{"compound": "BaH9Mn", "space_group": "P63/mmc", "method": "DFT (r2SCAN)", "effective mass of conduction electrons within the a–b plane [m₀]": 2.6, "m_e* along c [m₀]": 0.69}